DFT results

monoclinic HfO2 [P21/c], interstitial Ta, charge 0, spin 1/2, about C1 symmetry, nucleus: Hf with 7 O at 2.07 to 2.30 Å and 1 Ta at 2.60 Å, 2.6 Å from the atom with the most spin; PBEsol on HSE06 geometries (remark: hardly checked against measurements for such a metal; the orbital term is left out, and may be large; the isotropic part lacks core polarization); ¹⁷⁷Hf isotropic hyperfine parameter a_iso: -5.30 MHz; axial part (A∥ − A_iso)/2 of the ¹⁷⁷Hf hyperfine tensor: 3.31 MHz